| crystal | space group | case | method | remark | result |
|---|---|---|---|---|---|
| TaLaBa₂O₆ | R3̄ | Sc(Ba) defect, 1 in 8 | rev-vdW-DF2 | - | net spin moment of the cell 0.998 μB; largest spin moment on one atom 0.389 μB |
| L12 GaFe₃ | Pm3̄m | Ir(Ga) defect, 1 in 8 | GGA-PBEsol | doubtful: two programs disagree under PBEsol | net spin moment of the cell 52.23 μB |
| ordered Rb₀.₈K₀.₂F | Immm | neutral v(F) defect (site 1 of 3), 30-atom cell | r2SCAN+D3(BJ)-ATM | - | net spin moment of the cell 1 μB; largest spin moment on one atom 0.023 μB |
| 3R-InCuO₂ | - | Au(In) defect, 1 in 7 | GGA-PBEsol | - | net spin moment of the cell 2 μB; largest spin moment on one atom 0.685 μB |
| lithium niobate-type TiMgO₃ | - | In(Ti) defect, 1 in 8 | GGA-PBEsol | - | net spin moment of the cell 0.999 μB; largest spin moment on one atom 0.111 μB |
| NiBa₄SbO₈ | Cmmm | neutral Baᵢ defect, 28-atom cell | LDA+U | - | net spin moment of the cell 4 μB; largest spin moment on one atom 1.673 μB |
| TaLa₂KO₆ | C2/m | F(O) defect (site 1 of 4), 1 in 24 | GGA-PBEsol | - | net spin moment of the cell 1 μB; largest spin moment on one atom 0.046 μB |
| open-framework Si (Si24) | Cmcm | Rh(Si) defect (site 3 of 3), 1 in 36 | GGA-PBEsol | doubtful: the moment doesn't fit the electron count, so bands are partly filled on this k-mesh | net spin moment of the cell 0.756 μB; largest spin moment on one atom 0.084 μB |
| cubic CsCdCl3 | Pm-3m | neutral Cs vacancy, 35-atom cell | GGA-PBEsol | doubtful | net spin moment of the cell 0.138 μB; largest spin moment on one atom 0.006 μB |
| kutnahorite (MnCaC₂O₆) | - | Bi(Ca) defect, 1 in 4 | LAK | - | net spin moment of the cell 21 μB; largest spin moment on one atom 4.573 μB |
| SC16 GaAs | - | Mo(Ga) defect, 1 in 16 | BEEF-vdW | doubtful: the moment doesn't fit the electron count, so bands are partly filled on this k-mesh | net spin moment of the cell 1.491 μB; largest spin moment on one atom 1.290 μB |
| TiBaN₂ | P4/nmm | neutral v(N) defect (4-fold site), 32-atom cell | mBEEF | doubtful | net spin moment of the cell 0.111 μB; largest spin moment on one atom 0.016 μB |
| ZnTiN2 | I-42d | neutral F interstitial, 40-atom cell | N12 | doubtful: the moment doesn't fit the electron count, so bands are partly filled on this k-mesh | net spin moment of the cell 0.720 μB; largest spin moment on one atom 0.072 μB |
| Ag₃RbSe₂ | P3̄m1 | Br(Se) defect, 1 in 12 | LDA | - | net spin moment of the cell 0.996 μB; largest spin moment on one atom 0.187 μB |
| CuSO₃ | C2/m | neutral v(O) defect (3-fold site), 30-atom cell | LDA | - | net spin moment of the cell 0.000 μB; largest spin moment on one atom 0.000 μB |
| ZrGeO4 | C2/c | Ru substituting for Zr, 1 in 4 | N12 | - | net spin moment of the cell 1.999 μB; largest spin moment on one atom 1.405 μB |
| ilmenite-type TiNiO₃ | - | Rh(Ti) defect, 1 in 8 | r2SCAN+rVV10 | not the ground state | net spin moment of the cell 15 μB; largest spin moment on one atom 1.652 μB |
| wurtzite ZnO | P63mc | Au substituting for Zn, 1 in 18 | EV93 | - | net spin moment of the cell 1 μB; largest spin moment on one atom 0.324 μB |
| TiMnRuAl | F-43m | Mo substituting for Mn, 1 in 8 | GGA-PBEsol | doubtful | net spin moment of the cell 16.23 μB |
| SnSr₂O₄ | Cmce | Rb(Sr) defect, 1 in 8 | GGA-PBEsol | - | net spin moment of the cell 1 μB; largest spin moment on one atom 0.438 μB |
| orthorhombic MgGeN₂ | - | Ni(Ge) defect, 1 in 8 | TASK | - | net spin moment of the cell 3.991 μB; largest spin moment on one atom 1.933 μB |
| stannite-type ZnCu₂GeTe₄ | - | Ti(Zn) defect, 1 in 4 | r²SCAN | doubtful: the moment doesn't fit the electron count, so bands are partly filled on this k-mesh | net spin moment of the cell 0.520 μB; largest spin moment on one atom 0.641 μB |
| t-HfO₂ | - | W(Hf) defect, 25% W | r2SCAN+rVV10 | - | net spin moment of the cell 2 μB; largest spin moment on one atom 1.114 μB |
| orthorhombic MoO₃ | - | Pd(Mo) defect, 25% Pd | optB86b-vdW | - | net spin moment of the cell 2.055 μB; largest spin moment on one atom 0.739 μB |